First-principles data

Compound  Symmetry  Theory  Discrepancy between the Pt d states below EF and those of Cu [eV]
La3Pt5Si  P-62m, #189  DFT-r2SCAN  0.24